{"formula": "tetragonal ZnPt2TiLa", "sg": "No. 119", "xc": "DFT (LDA)", "average volume per atom [Å3/atom]": 19}
{"formula": "cubic ZnCuGe", "sg": "No. 216", "xc": "DFT-HSE06", "average volume per atom [Å3/atom]": 16}
{"formula": "monoclinic Pd2RbCs3Te4", "sg": "No. 5", "case": "2 GPa", "xc": "DFT (LDA)", "average volume per atom [Å3/atom]": 33}
{"formula": "tetragonal Pb5SSe3Te", "sg": "No. 107", "xc": "PET-OMat-S (machine-learned potential)", "average volume per atom [Å3/atom]": 31}
{"formula": "orthorhombic B4PAsSb2", "sg": "No. 25", "case": "4 GPa", "xc": "DFT-HSE06", "average volume per atom [Å3/atom]": 15}
{"formula": "cubic AgAuCaSr", "sg": "No. 216", "xc": "DFT-r2SCAN", "average volume per atom [Å3/atom]": 26}
{"formula": "monoclinic AlLaSeS", "sg": "No. 6", "case": "+1.6% (001) biaxial strain", "xc": "DFT-PBEsol", "average volume per atom [Å3/atom]": 23}
{"formula": "Zr2Fe2Al", "sg": "Immm", "case": "-1.5% uniaxial strain along [100]", "xc": "EAM (force field)", "average volume per atom [Å3/atom]": 17}
{"formula": "rhombohedral Al2In3As3Sb2", "sg": "No. 160", "case": "+1.5% (10-10) biaxial strain", "xc": "HSE12s+SOC", "average volume per atom [Å3/atom]": 29}
{"formula": "monoclinic Al2Ag2STeSe2", "sg": "No. 5", "case": "+1% (001) biaxial strain", "xc": "DFT-PBEsol", "average volume per atom [Å3/atom]": 25}
{"formula": "trigonal Lu2N", "sg": "No. 164", "xc": "DFT-PBEsol", "average volume per atom [Å3/atom]": 18}
{"formula": "CdZnSe2", "sg": "R3m", "case": "-1% biaxial strain in the (0001) plane", "xc": "Stillinger-Weber (force field)", "average volume per atom [Å3/atom]": 25}